DFT results

r2SCAN on rescaled PBEsol geometries predicts that an isolated 1.7 nm thick (10-10) slab of hexagonal Co [P63/mmc, hexagonal] (atomic layers: 16, termination: Co (both surfaces), as-cut outer layer spacing: 0.71 Å) (remark: this method missed its lab check on elements' work functions) has a work function Φ of 4.73 eV.

RPBE on rescaled r2SCAN geometries gives a free-standing 1.23 nm diameter [001] nanowire of TiSi2 [Cmcm] (30 atoms per repeat, as Ti10Si20) (remark: this method missed its lab check on elements' work functions) a work function Φ of 3.82 eV.

RPBE on rescaled PBEsol geometries predicts that a free-standing 1.13 nm thick (111) film of Pt [Fm-3m] (5 atomic layers, with 7.5 Cl atoms/nm² adsorbed in an ordered layer on the top face) (remark: this method missed its lab check on elements' work functions) has a work function Φ averaged over both faces of 5.72 eV.

RPBE//r2SCAN+rVV10 gives initially bare Ag(100), after adsorbing 3.0 O per nm² (1.33 nm² cell) (remark: r2SCAN+rVV10 missed its lab check on level shifts) a Φ of 4.68 eV and a work function shift with respect to the unmodified surface of 0.63 eV.

rev-vdW-DF2//r2SCAN+rVV10 gives I adsorbed on clean Au(100), coverage 5.9 nm⁻² (periodic surface cell, 1.34 nm² in area) (remark: r2SCAN+rVV10 missed its lab check on level shifts) a Φ of 5.32 eV and a work function shift with respect to the unmodified surface of 0.02 eV.

PBEsol on rescaled r2SCAN geometries gives an isolated 1.17 nm thick (112) slab of tetragonal Al3Hf [I4/mmm, tetragonal] (TiAl3-type structure, 5-atomic-layer film) (remark: this method missed its lab check on elements' work functions) a work function Φ of 4.08 eV.

RPBE on rescaled r2SCAN geometries predicts that an isolated 3.1 nm thick (0001) slab of hexagonal Al3Ir [P63/mmc, hexagonal] (24 atomic layers, Al termination on both faces, as-cut d12 = 1.32 Å to the mixed Al/Ir subsurface layer) (remark: this method missed its lab check on elements' work functions) has a work function Φ of 3.74 eV.

RPBE on rescaled r2SCAN geometries gives a free-standing 0.63 nm thick (01-12) film of Pt2Al3 [P-3m1] (9 atomic layers) (remark: this method missed its lab check on elements' work functions) a work function Φ of 4.33 eV.

r2SCAN meta-GGA gives a freestanding 1.06-nm-diameter nanowire oriented along the [2-1-10] direction of trigonal Cu2Al3 [P-3m1, trigonal] (modeled as a periodic Al15Cu10 cell of 25 atoms) (remark: this method missed its lab check on elements' work functions; magnetic here, unlike the bulk, perhaps spuriously; not relaxed again in its lowest spin state) a work function Φ of 4.36 eV.

RPBE on rescaled r2SCAN geometries gives a freestanding 0.97-nm-diameter nanowire oriented along the [100] direction of cubic Mo3Al [Pm-3n, cubic] (modeled as a periodic Al6Mo18 cell of 24 atoms) (remark: this method missed its lab check on elements' work functions) a work function Φ of 4.03 eV.

RPBE//r2SCAN+rVV10 gives H adsorbed on clean Mo(100), coverage 20.2 nm⁻² (periodic surface cell, 0.79 nm² in area) (remark: r2SCAN+rVV10 missed its lab check on level shifts; r2SCAN+rVV10's magnetism here may be an artefact) a Φ of 5.17 eV and a work function shift with respect to the unmodified surface of 1.26 eV.

rev-vdW-DF2//r2SCAN+rVV10 gives initially bare ZrN(100), after replacing 7.2 N per nm² by 2 O each (0.84 nm² cell) (remark: a rebuilt layer, which a real surface needn't reach) a Φ of 3.69 eV and a work function shift with respect to the unmodified surface of 0.96 eV.

rev-vdW-DF2//r2SCAN+rVV10 gives I adsorbed on clean Ir(100), coverage 13.6 nm⁻² (periodic surface cell, 1.18 nm² in area) (remark: a rebuilt layer, which a real surface needn't reach; r2SCAN+rVV10 missed its lab check on level shifts) a Φ of 5.75 eV and a work function shift with respect to the unmodified surface of -0.06 eV.

r2SCAN+rVV10 predicts that O adsorbed on clean Nb(110), coverage 3.3 nm⁻² (periodic surface cell, 0.92 nm² in area) (remark: this method missed its lab check on level shifts) has a Φ of 4.39 eV and a work function shift with respect to the unmodified surface of -0.30 eV.

rev-vdW-DF2 predicts that an adlayer of Cp on Al/Cu-terminated θ-CuAl2(101) (1.88 nm² cell) has a work function at a coverage of 4.8 per nm² of 4.34 eV, a mean Bader partial charge summed over each adsorbate, at 4.8 adsorbates per square nanometer of -0.66 e, a work function at a coverage of 5.3 per nm² of 4.46 eV and a mean Bader partial charge summed over each adsorbate, at 5.3 adsorbates per square nanometer of -0.67 e.

r2SCAN+rVV10 gives Cl adsorbed on clean Rh(111), coverage 12.1 nm⁻² (periodic surface cell, 0.75 nm² in area) (remark: a rebuilt layer, which a real surface needn't reach; r2SCAN+rVV10's magnetism here may be an artefact; this method missed its lab check on level shifts) a Φ of 7.11 eV and a work function shift with respect to the unmodified surface of 1.87 eV.

RPBE//r2SCAN+rVV10 gives initially bare Pd(111), after adsorbing 15.3 O per nm² (0.79 nm² cell) (remark: a rebuilt layer, which a real surface needn't reach; its electronic state is in doubt; r2SCAN+rVV10 missed its lab check on level shifts; r2SCAN+rVV10's magnetism here may be an artefact) a Φ of 6.13 eV and a work function shift with respect to the unmodified surface of 1.11 eV.

rev-vdW-DF2 gives a Cp adlayer on Si-terminated Mo5Si3(110) (slab area 1.68 × 10⁻¹⁴ cm² per cell) a work function at a coverage of 0.6 per nm² of 4.70 eV, a mean Bader partial charge summed over each adsorbate, at 0.6 adsorbates per square nanometer of -1.35 e, a work function at a coverage of 1.2 per nm² of 4.54 eV, a mean Bader partial charge summed over each adsorbate, at 1.2 adsorbates per square nanometer of -1.37 e, a work function at a coverage of 1.8 per nm² of 4.39 eV and a mean Bader partial charge summed over each adsorbate, at 1.8 adsorbates per square nanometer of -1.38 e.

r2SCAN meta-GGA predicts that a freestanding 0.77-nm-diameter nanowire oriented along the [100] direction of tetragonal Pt2Si [I4/mmm, tetragonal] (modeled as a periodic Pt8Si4 cell of 12 atoms) (remark: this method missed its lab check on elements' work functions) has a work function Φ of 4.73 eV.

RPBE on rescaled r2SCAN geometries gives an isolated 2.93 nm thick (100) slab of cubic HfN [Fm-3m, cubic] (number of atomic layers N = 13) (remark: this method missed its lab check on elements' work functions) a work function Φ of 2.12 eV.

r2SCAN meta-GGA gives an isolated 1.76 nm thick (100) slab of cubic Nb3Al [Pm-3n, cubic] (13-atomic-layer film, mixed Al–Nb termination at each surface) (remark: this method missed its lab check on elements' work functions; magnetic here, unlike the bulk, perhaps spuriously) a work function Φ of 4.18 eV.

r2SCAN meta-GGA gives a free-standing 1.93 nm thick (111) film of TaC [Fm-3m] (15 atomic layers, both faces Ta-terminated) (remark: this method missed its lab check on elements' work functions) a work function Φ of 4.86 eV.

r2SCAN meta-GGA predicts that a freestanding 0.48-nm-diameter nanowire oriented along the [001] direction of tetragonal W2N [I41/amd, tetragonal] (modeled as a periodic W8N4 cell of 12 atoms) (remark: this method missed its lab check on elements' work functions; magnetic here, unlike the bulk, perhaps spuriously; counted from a Fermi level inside its gap) has a work function Φ of 3.80 eV.

RPBE on rescaled r2SCAN geometries gives a freestanding 1.94-nm-diameter nanowire oriented along the [110] direction of cubic NiAl [Pm-3m, cubic] (modeled as a periodic Al51Ni51 cell of 102 atoms) (remark: this method missed its lab check on elements' work functions) a work function Φ of 4.32 eV.